Sc_Ga–V_N pair at the 180° (10-10) DW in wurtzite-phase GaN, zigzag inversion domain boundary (IDB*), charge state q = +1, defect at fractional coordinates (0.333, 0.667, 0) and (0.333, 0.667, -0.5) of the non-polar parent cell, one defect per 99 Å² of wall, planar wall motion / r2SCAN+rVV10 (remark: not checked against measurements) / total barrier to moving the same area of domain wall with no defect present 3.439 eV